First-principles data

compound  symmetry  case  method  remark  result
Al3Y  P6_3/mmc, hexagonal  Al excess of 0.2 at.%  RPBE + transition-state theory with r2SCAN vibrations  the same calculation in r2SCAN missed its lab check on diffusion in compounds; a lower path may exist  Arrhenius activation energy of the basal-plane mass-transport diffusion coefficient of Y (not the tracer coefficient) at 300 °C 3.30 eV; log10[D_Y (cm² s⁻¹)] for net mass transport, not tracer diffusion, at 100 °C, ⊥ c -47.1; log10[D_Y (cm² s⁻¹)] for net mass transport, not tracer diffusion, at 300 °C, ⊥ c -31.5; log10[D_Y (cm² s⁻¹)] for net mass transport, not tracer diffusion, at 400 °C, ⊥ c -27.2
YSi  Cmcm  0.2 at.% excess Si  PBEsol + transition-state theory with r2SCAN vibrations  the same calculation in r2SCAN missed its lab check on diffusion in compounds; a lower path may exist  activation energy for net-transport (non-tracer) diffusion of Y along the c axis at 300 °C 2.35 eV; log₁₀ of the c-axis Y diffusivity for net mass transport (not the tracer diffusivity) in cm²/s at 100 °C -37.3; log₁₀ of the c-axis Y diffusivity for net mass transport (not the tracer diffusivity) in cm²/s at 300 °C -26.2; log₁₀ of the c-axis Y diffusivity for net mass transport (not the tracer diffusivity) in cm²/s at 400 °C -23.1